{"formula": "tetragonal In5NiRh4(101) surface", "sg": "P4/mmm, tetragonal", "case": "9.2 Å thick", "xc": "r²SCAN-L", "electronic DOS in a window of about ±0.2 eV centered on the Fermi energy [states/eV per atom]": 0.638}